Calculated properties

We ran DFT-r2SCAN on SiO<sub>2</sub> (space group No. 136) (rutile type, tensile loading in the [001] direction, transverse and shear stresses relaxed) (remark: past the first instability in r2SCAN) and found that its true stress at 17.5% elongation is 62.0 GPa, its true stress at 20% elongation is 64.5 GPa, its true stress at 22.5% elongation is 65.9 GPa, its true stress at 25% elongation is 66.7 GPa, its true stress at 27.5% elongation is 66.3 GPa and its true stress at 30% elongation is 65.4 GPa.
We ran DFT-PBEsol on RuO<sub>2</sub> (space group No. 136) (rutile type, tensile loading in the [100] direction, transverse and shear stresses relaxed) (remark: past the first instability in r2SCAN) and found that its true stress at 30% elongation is 46.4 GPa, its true stress at 31.2% elongation is 45.7 GPa and its true stress at 32.5% elongation is 44.4 GPa.